{"formula": "CCOH(ads) on Ru(0001)", "xc": "optB88-vdW//rev-vdW-DF2", "remark": "the same calculation in rev-vdW-DF2 missed its lab check", "formation energy (against CH4(g), H2O(g) and H2(g)) [eV]": 2.58}
{"formula": "CH2C(O)O(ads) on Mo(321)", "xc": "RPBE//rev-vdW-DF2", "remark": "the same calculation in rev-vdW-DF2 missed its lab check", "formation energy (against CH4(g), H2O(g) and H2(g)) [eV]": 1.73}
{"formula": "an interstitial N2 molecule in amorphous InGaZnO4 of low density (4.75 g/cm³)", "case": "at a site beside a void where it rests at charge 0 as an N2 molecule, with N bonded to no metal, and N bonded to Zn at 2.37 Å, Fermi level at the conduction band minimum, against N2 gas", "xc": "r²SCAN", "remark": "a learned potential made the glass; not checked against measurements; without dispersion; one site in one model", "formation energy (charge 0) [eV]": -0.23}